{"formula": "hexagonal CdS(0001)A/V2MoO8(010) heterojunction", "xc": "r²SCAN+rVV10 with HSE06 band edges", "valence band lineup (CdS measured from V2MoO8) [eV]": 1.30, "conduction band lineup (CdS measured from V2MoO8) [eV]": 1.55}
{"formula": "MgO(100)/ErAuSn(100) heterojunction", "xc": "r²SCAN+rVV10 with HSE06 band edges", "remark": "4f levels left out", "valence band lineup (MgO measured from ErAuSn) [eV]": -3.45, "conduction band lineup (MgO measured from ErAuSn) [eV]": 3.22}
{"formula": "I4/mmm Ca4Bi2O(001) on P2/c YTaO4(11-1)", "xc": "r²SCAN+rVV10 with HSE06 band edges", "valence band lineup (Ca4Bi2O measured from YTaO4) [eV]": 4.78, "conduction band lineup (Ca4Bi2O measured from YTaO4) [eV]": 0.07}
{"formula": "AlGaAs2(001) [zincblende (100)]/ZnSnP2(100) heterojunction, lattice match 2", "xc": "r²SCAN+rVV10 with dielectric-dependent hybrid r²SCAN band edges", "remark": "not checked against measurements", "valence band lineup (AlGaAs2 measured from ZnSnP2) [eV]": 0.01, "conduction band lineup (AlGaAs2 measured from ZnSnP2) [eV]": 0.08}